Simulation summary

formula  case  method  remark  result
6-cation-layer rutile (P42/mnm) GeO2(110) slab in vacuum  2×1 lateral cell (36 Å²), no adsorbates, 1 substitutional Hf at Ge sites, dopants in the subsurface cation layer  r2SCAN on r2SCAN+rVV10 geometries  not checked against measurements  solution energy (taking up monoclinic HfO2 and giving off rutile GeO2) 1.342 eV per Hf; Δ(E_vac,near − E_vac,far) on doping (faces near to and far from the dopants) -0.07 eV
free-standing ZrO2 slab (parent phase: monoclinic P21/c, orientation: (-111), cation layers: 6)  bare surfaces, 1 Hf at Zr sites per 44 Å² cell, dopants in the cation layer just below the surface  r2SCAN+rVV10  not checked against measurements  solution energy (taking up monoclinic HfO2 and giving off monoclinic ZrO2) 0.002 eV per Hf; Δ(E_vac,near − E_vac,far) on doping (faces near to and far from the dopants) 0.02 eV